First-principles data

one-shot HSE06 on r2SCAN+rVV10 orbitals and geometries predicts that a free-standing (100) slab of tetragonal (P42/nmc) HfO2 with 8 cation layers (indexed on a 3.6 × 3.6 × 5.2 Å cell, with 1 × (3 O replaced by 2 N) on each face per 37 Å² cell) (remark: this method missed its lab check; it may have no barrier to the lower form; only metastable; the k-mesh can miss a band edge) has an ionization energy from the bulk VBM averaged over both surfaces of 7.15 eV.